Calculations on Bi₂IrTe₅ (P2/m) with r²SCAN+rVV10 yield a theoretical density of 8.30 g/cc, a formation energy ΔEcp relative to the most competing phases of 70 meV per atom, a cohesive energy of 3.38 eV atom⁻¹ and a DOS at EF of 0.19 per eV per atom.
Calculations on BF3·HF (P-1) with r²SCAN+rVV10 yield a calculated VBM–CBM gap of 9.03 eV.
With r2SCAN, we obtain for YSc₃O₆ (P2₁/m) a shear modulus G of 91 GPa and a modulus of elasticity in tension of 235 GPa.
With r2SCAN, we obtain for Hf₂GeN₄ (Cmmm) a formation energy per atom of -1.01 eV atom⁻¹.
Calculations on rhombohedral Al₄C₃ with diffusion Monte Carlo on cohesion (with LDA's fixed nodes) yield a DMC cohesive energy of 5.51 eV atom⁻¹.
Calculations on AuS (C2/m) (no spin) with r²SCAN+rVV10 yield a theoretical density of 9.08 g/cc, a cohesive energy of 3.49 eV atom⁻¹ and a DOS at EF of 0.058 per eV per atom.
With r2SCAN, we obtain for ScNb₂Pd (Pmma) a volume per atom of 17.9 Å3/atom.
Calculations on CrRuTe₃ (P2₁/m) with r²SCAN+rVV10 yield a calculated VBM–CBM gap of 0.00 eV.